crystal	space group	case	method	remark	result
an N dangling bond (backed by three Al) near the interface of Al2O3 on Al0.25Ga0.75N(0001)	-	1.1 Å into the Al0.25Ga0.75N from interface 2, the N face, (000-1), of Al0.25Ga0.75N against Al2O3, total charge 0, reaction: N• + H2 → N-H + H	r²SCAN	one path at one site in one model; the H2 is bound to the site; the released atom ends up bonded, not free; a doubtful saddle; no saddle lies above both ends; not checked against measurements	energy of the transition state with respect to the neutral dangling bond plus free H2 0.51 eV
bare CoSi2(111), ending in a Si-Co-Si trilayer	-	N atom (bonded to 2 C and Zr) of intact adsorbed Zr(NEtMe)4, coverage 0.91 per nm²	r2SCAN ΔSCF on r2SCAN+rVV10 geometries	not checked against measurements; the hole is probably overscreened in this small cell	core-level N 1s binding-energy shift (relative to N bonded to 2 C and Zr in gaseous Zr(NEtMe)4, after adding the adsorbate-free surface's work function) 0.58 eV; final-state (screening) part of the N 1s shift (relative to N bonded to 2 C and Zr in gaseous Zr(NEtMe)4, after adding the adsorbate-free surface's work function) -1.57 eV
a-Ga-Zn-O (Ga:Zn = 2:1) containing an H_i defect	-	charge -1, as a hydroxyl whose O is bonded to Zn at 2.02 Å, Zn at 2.11 Å, Ga at 2.23 Å, with the next O 2.19 Å from H	r²SCAN	a learned potential made the glass; this method's wavenumbers just missed their lab check	O-H stretching vibration wavenumber without anharmonic correction 3725 1/cm; bond length d(O-H) 0.967 Å; Bader charge of H 0.57 e
4H-SiC	P63mc	Fe on C's site, 4H polytype, quasi-cubic (k) C site, charge +2, 2 unpaired electrons, Fe relaxed off the site, no free-carrier scattering, averaged over directions	HSE06 (partly with r2SCAN force constants) + T-matrix and Boltzmann transport	the same calculation in r2SCAN missed its lab check on dopants that give free carriers; the defect's scattering is probably a little low; leaves out scattering by the defect's spin or reorientation; may not be converged in the phonon mesh; from a small supercell, whose images affect the defect strongly	concentration of defects at which the phonon thermal conductivity at room temperature falls by 10% 1.6e+18 cm⁻³; concentration of defects at which the phonon thermal conductivity at room temperature falls by 50% 3.4e+19 cm⁻³
conversion of Ta(CH3C(CH2)CH3)I4* to TaI4* plus CH3C(CH2)CH3* on the Al3Ta(110) slab terminated by aluminum	-	-	rev-vdW-DF2	close to its periodic image, so may depend on the cell's size	breaking Ta-C bond distance at the TS 3.38 Å; magnitude of the imaginary frequency at the transition state in the rigid-slab approximation 22 1/cm; net Bader charge of the adsorbate at the transition state -2.66 e; zero-point vibrational energy correction to the forward reaction barrier 0.01 eV
bimolecular oxidative-addition reaction between Ru(CO)4(g) and H2O(g) producing RuH(OH)(CO)4(g)	-	-	ωB97X-D3(BJ)	-	Ru Hirshfeld charge (product) 0.28 e
bare W(110)	-	reaction MoOCl4 → MoOCl3* + Cl* at a full inhibitor layer of pyridine (bound by pyridine → C5H4N* + ½ H2; 4.7 per nm²), 1.48 nm² cell	optB88-vdW//r2SCAN+rVV10	not checked against measurements; the inhibitors move aside, over an unknown barrier	energy change of reaction from isolated reactants to adsorbed products -1.19 eV
hydroxylated m-HfO2(-111) with terminal and bridging OH coverages of 2.3 and 2.3 nm⁻²	-	N atom (bonded to 2 C and Si; accepting an H bond from O) of intact adsorbed SiH3(NiPr2), coverage 0.76 per nm²	HSE06 ΔSCF on r2SCAN+rVV10 geometries	not checked against measurements	shift in N 1s binding energy from that of N bonded to 2 C and Si in SiH3(NiPr2) vapor -0.62 eV
amorphous In_3Hf_1Zn_2O_x	-	-	r²SCAN	a learned potential made the glass; not checked against measurements	share of linked metal-oxygen polyhedra that share a corner 72 %; share of linked metal-oxygen polyhedra that share an edge 27 %; share of linked metal-oxygen polyhedra that share a face 1 %
reaction intermediate for Si–O bond cleavage by OH⁻ in the SiO2 cluster model Si(OSiH3)F2-OSiH3 in aqueous solution	-	3 further explicit waters, etchant at 1 mol/L, associative path; at this point: adduct	ωB97M-V/SMD//B3LYP-D4	-	Wiberg bond order (WBO) of the silicon–oxygen bond to the leaving group 0.68; IAO atomic charge at the Si centre 1.93 e; q_IAO(leaving O) -1.02 e
SiOCN (amorphous, 11 at% H, model formula Si40O40N18C10H14)	-	one Cl2 molecule, at one cell's bottleneck, in a ring of 8 Si, 1 C, 2 N and 5 O atoms, centred 2.14 Å from the nearest atom of the undisturbed glass, closest contact Cl to H 2.41 Å	r2SCAN+rVV10	the glass is a bond-switching model; for the intact gas, which may also react with the glass	length of the diffusive jump over the energy barrier 4.2 Å; maximum net displacement of a glass atom in the jump over the barrier 0.2 Å; ETS − E(shallower site) for that single hop at coarser settings 0.40 eV; barrier height of that single hop above the lower of its two minima, at coarser numerical settings 0.93 eV
O vacancy with 2 of its neighboring O swapped for 2 N, near the a-Al2O3/a-InGaZnO4 interface	-	0.7 Å into the amorphous InGaZnO4 from interface 2	HSE	one site in one model; one charge is only metastable; the glass itself may hold the carrier; the defect moves or rebonds away from this site; includes a wider rearrangement of the stack; this method missed its lab check	0/-2 trap level above the valence band edge of amorphous InGaZnO4 3.15 eV
ligand exchange [Sr(H2O)9]²⁺ + C2H4NO2⁻ ⇄ [Sr(C2H4NO2)(H2O)7]⁺ + 2 H2O in aqueous medium	-	ligand, in any protonation state: glycinate	ωB97M-V/C-PCM//B3LYP-D4 with no outer waters	the same calculation in ωB97M-V/SMD missed its lab check	log K for binding at 25 °C 8.1
a 4-layer stack of BN in Ab Ba Ab Ba stacking	-	sites lettered from the bottom, anions in capitals	r2SCAN+rVV10	not checked against measurements	highest valence-band energy minus the top-side vacuum energy, at 0.93 of the way from the Γ point to the K point -6.081 eV; VBM weight on layer 1 from the bottom 18 %; VBM weight on layer 2 from the bottom 32 %; VBM weight on layer 3 from the bottom 32 %; VBM weight on layer 4 from the bottom 18 %; CBM energy at the M point referenced to the top-surface vacuum level -1.194 eV
gas-phase dissociative ionization e⁻ + CoCl(tmeda) → Co(tmeda)⁺ + Cl + 2 e⁻	-	tmeda: tetramethylethylenediamine	r2SCAN-D4//ωB97X-D3(BJ)	not checked against measurements	thermochemical reaction threshold ΔE(0 K) 9.71 eV
low-density a-InGaZnO4 (ρ = 5.53 g/cm³)	-	Ga atom (neighbours O at 1.82, 1.86, 1.90 and 1.91 Å; nearest metal In at 3.03 Å), defect-free, quenched sample 4	r2SCAN ΔSCF	not checked against measurements; a learned potential made the glass	core-electron binding energy shift ΔCEBE of Ga 2p from the Ga mean in the defect-free film 0.21 eV